[r²SCAN-D4/SMD//B3LYP-D4 with no outer waters] aqueous conversion of [In(C2H3O2)3(H2O)3] (octahedral, singlet, ligand bound by 3 carboxyl O) to [In(C2H3O2)3(H2O)] (capped trigonal prismatic, singlet, ligand bound by 6 carboxyl O), balanced by liquid water; ligand, in any protonation state: acetate (remark: not checked against measurements): standard Gibbs energy change at 25 °C = -6.1 kJ/mol
[LC-ωPBE-D3(BJ)/SMD//B3LYP-D4 with no outer waters] aqueous conversion of [NbO(H3SiO4)2(OH)(H2O)2] (distorted octahedral, singlet, ligand bound by 2 O, protonated at O ×6) to [NbO(H3SiO4)2(OH)(H2O)] (octahedral, singlet, ligand bound by 2 O and 1 OH, protonated at O ×5 and coordinated O), balanced by liquid water; ligand, in any protonation state: silicate (remark: not checked against measurements): standard Gibbs energy change at 25 °C = 15.5 kJ/mol
[PBE0-D3(BJ)/SMD//B3LYP-D4 with no outer waters] aqueous conversion of [Sn(C2H3O2)2(H2O)2] (distorted seesaw, singlet, ligand bound by 2 carboxyl O) to [Sn(C2H3O2)2(H2O)] (seesaw, singlet, ligand bound by 3 carboxyl O), balanced by liquid water; ligand, in any protonation state: acetate (remark: not checked against measurements): standard Gibbs energy change at 25 °C = -11.9 kJ/mol
[PBE0-D3(BJ)/SMD//B3LYP-D4 with no outer waters] aqueous conversion of [Sc(C6H5O2)(H2O)6]²⁺ (pentagonal bipyramidal, singlet, ligand bound by 1 phenolic O, protonated at phenolic O) to [Sc(C6H5O2)(H2O)7]²⁺ (dodecahedral, singlet, ligand bound by 1 phenolic O, protonated at phenolic O), balanced by liquid water; ligand, in any protonation state: catecholate (remark: not checked against measurements): standard Gibbs energy change at 25 °C = 16.6 kJ/mol
[LC-ωPBE-D3(BJ)/SMD//B3LYP-D4 with no outer waters] aqueous conversion of [VF(OH)3(H2O)]⁻ (trigonal bipyramidal, triplet) to [VF(OH)3]⁻ (tetrahedral, triplet), balanced by liquid water (remark: not checked against measurements): standard Gibbs energy change at 25 °C = 15.4 kJ/mol
[LC-ωPBE-D3(BJ)/SMD//B3LYP-D4 with no outer waters] aqueous conversion of [Ce(H2P2O7)(H2O)7]⁺ (capped square antiprismatic, doublet, ligand bound by 2 phosphoryl O, protonated at phosphoryl O ×2) to [Ce(H2P2O7)(H2O)6]⁺ (square antiprismatic, doublet, ligand bound by 2 phosphoryl O, protonated at phosphoryl O ×2), balanced by liquid water; ligand, in any protonation state: pyrophosphate (remark: not checked against measurements): standard Gibbs energy change at 25 °C = -5.4 kJ/mol
[ωB97M-V/SMD//B3LYP-D4 with no outer waters] the aqueous conversion of [Zn(C6H5N3)2(H2O)4]²⁺ (octahedral, singlet, ligand bound by 2 ring N, protonated at ring N ×2) to [Zn(C6H5N3)2(H2O)2]²⁺ (tetrahedral, singlet, ligand bound by 2 ring N, protonated at ring N ×2), balanced by liquid water; ligand, in any protonation state: benzotriazole (remark: not checked against measurements): standard Gibbs energy change at 25 °C = 17.5 kJ/mol
[PBE0-D3(BJ)/SMD//B3LYP-D4 with no outer waters] aqueous conversion of [Sn(NO3)2(H2O)2] (roughly pentagonal pyramidal, singlet, ligand bound by 4 O) to [Sn(NO3)2(H2O)] (seesaw, singlet, ligand bound by 3 O), balanced by liquid water; ligand, in any protonation state: nitrate (remark: not checked against measurements): standard Gibbs energy change at 25 °C = -5.0 kJ/mol
[LC-ωPBE-D3(BJ)/SMD//B3LYP-D4 with no outer waters] aqueous conversion of [Hg(C10H12N2O8)(H2O)]²⁻ (distorted capped trigonal prismatic, singlet, ligand bound by 2 amine N and 4 carboxyl O) to [Hg(C10H12N2O8)]²⁻ (octahedral, singlet, ligand bound by 2 amine N and 4 carboxyl O), balanced by liquid water; ligand, in any protonation state: ethylenediaminetetraacetate (remark: not checked against measurements): standard Gibbs energy change at 25 °C = -7.1 kJ/mol
[PBE0-D3(BJ)/SMD//B3LYP-D4 with no outer waters] the aqueous conversion of [Ce(C3H5O3)(H2O)7]²⁺ (tricapped trigonal prismatic, doublet, ligand bound by 1 alcohol OH and 1 carboxyl O, protonated at coordinated alcohol O) to [Ce(C3H5O3)(H2O)8]²⁺ (capped square antiprismatic, doublet, ligand bound by 1 carboxyl O, protonated at alcohol O), balanced by liquid water; ligand, in any protonation state: L-lactate (remark: not checked against measurements): standard Gibbs energy change at 25 °C = 8.3 kJ/mol
[ωB97M-V/SMD//B3LYP-D4 with no outer waters] the aqueous conversion of [Bi(NH2OH)(OH)(H2O)6]²⁺ (distorted dodecahedral, singlet, ligand bound by 1 amine N, protonated at O on N) to [Bi(NH2OH)(OH)(H2O)4]²⁺ (octahedral, singlet, ligand bound by 1 O on N, protonated at amine N), balanced by liquid water; ligand, in any protonation state: hydroxylamine (remark: not checked against measurements): standard Gibbs energy change at 25 °C = -20.3 kJ/mol
[ωB97M-V/SMD//B3LYP-D4 with 12 explicit outer waters and a learned potential's vibrations] the aqueous conversion of [Ga(C8H4O4)(H2O)4]⁺ (octahedral, singlet, ligand bound by 2 carboxyl O) to [Ga(C8H5O4)(OH)(H2O)4]⁺ (octahedral, singlet, ligand bound by 1 carboxyl O, protonated at carboxyl O), balanced by liquid water; ligand, in any protonation state: phthalate (remark: not checked against measurements; unsure by about 10 kJ/mol): standard Gibbs energy change at 25 °C = 4.0 kJ/mol